First-principles data

Within PET-OMat-S (machine-learned potential), substitutional Si on the Ga site (Si_Ga) in orthorhombic Ba2GaPt3 (No. 25) (1 in 4) is found to have a ΔE_sub of -0.18 eV.
Within DFT (r2SCAN), tetragonal Ag8Ti (No. 139) is found to have an enthalpy of formation of 0.08 eV/atom.
A thin (100)-oriented layer of GeRhRuTa (about 8 Å thick) was studied in SCAN+rVV10, where its vacuum work function equals 4.73 eV.
Within DFT (LDA), S substituting for As in Sr5As3H (P63/mcm) (1 in 12) (remark: doubtful: it includes the strain energy of another functional's geometry) is found to have a ΔE_sub of -0.73 eV.